Calculated properties

We ran PET-MAD-S 1.6 (machine-learned potential) on Sb_Ge (site 2 of 2) in Ge1 Si6 in Cm, monoclinic (site fraction 1/6) and found that its substitution energy is 0.8 eV.